Calculated properties

formula; system; functional; remark; result
chd adsorbed on Ru(0001) precovered with 4.9 C2H5 per nm²; 1.02 nm² cell, chd: 1,3-cyclohexadiene; optB88-vdW//rev-vdW-DF2; "the same calculation in rev-vdW-DF2 missed its lab check on clean surfaces; the layer has a lower arrangement that the search missed; the search may have missed a lower arrangement of the layer"; "binding energy to the surface (negative if bound) -0.83 eV; weakening of adsorption relative to the clean surface (positive if weaker) 1.46 eV"
CH3 on CH2CHCH2-precovered Ir(211) (1.8 CH2CHCH2/nm²); 1.09 nm² cell; optB88-vdW//rev-vdW-DF2; the same calculation in rev-vdW-DF2 missed its lab check on clean surfaces; "binding energy to the surface (negative if bound) -2.47 eV; weakening of adsorption relative to the clean surface (positive if weaker) 0.13 eV"
WOF4 adsorbed on the silicon-terminated (112) face of tetragonal WSi2 already covered with 6.4 chlorine atoms per square nanometer; 1.24 nm² cell; rev-vdW-DF2; "this method missed its lab check on clean surfaces; the surface itself rearranges; the layer has a lower arrangement that the search missed; may include a further rebuilding of the surface"; binding energy to the surface (negative if bound) -0.48 eV
PCl3 adsorbed at the bare (-111) face of monoclinic HfO2; coverage 0.76 per nm², intact; rev-vdW-DF2//r2SCAN+rVV10; "not checked against measurements; at best metastable, as a reacted form is lower in r2SCAN+rVV10"; ΔE_ads (negative means binding) -0.90 eV
Rh(CH2CHCH2)3 adsorbed on Rh(111) precovered with 3.8 NH per nm²; 1.57 nm² cell; RPBE//rev-vdW-DF2; the same calculation in rev-vdW-DF2 missed its lab check on clean surfaces; binding energy to the surface (negative if bound) 1.21 eV
CH3CH(CH3)OH on C6H6-precovered Mo(110) (1.7 C6H6/nm²); 1.75 nm² cell; r2SCAN+rVV10//rev-vdW-DF2; the same calculation in rev-vdW-DF2 missed its lab check on clean surfaces; binding energy to the surface (negative if bound) -0.97 eV
ScCp3 adsorbed on Al/Sc-terminated Al3Sc(111) precovered with 3.4 C2H5 per nm²; 2.03 nm² cell; RPBE//rev-vdW-DF2; "the same calculation in rev-vdW-DF2 missed its lab check on clean surfaces; the layer rearranges into a higher form than its reference, and a lower one may exist"; "binding energy to the surface (negative if bound) 0.80 eV; weakening of adsorption relative to the clean surface (positive if weaker) 1.02 eV"
dicobalt hexacarbonyl tert-butylacetylene adsorbed on Si(100)-(2×1), with one F on each dimer atom; coverage 0.42 per nm², intact; ωB97M-V//r2SCAN+rVV10; not checked against measurements; ΔE_ads (negative means binding) -0.93 eV